First-principles data

## a free-standing (010) film of 6 cation layers cut from antipolar orthorhombic (Pbca) Hf0.5Zr0.5O2, indexed on a 10.0 × 5.2 × 5.1 Å cell, Hf and Zr in alternate planes, with 2 × (O replaced by NH) on each face per 51 Å² cell
r2SCAN+rVV10 results
remark: not checked against measurements; the bare film is only metastable
ΔE_rxn of the bare slab with NH3, evolving H2O, per O exchanged for NH (negative if exothermic): 0.906 eV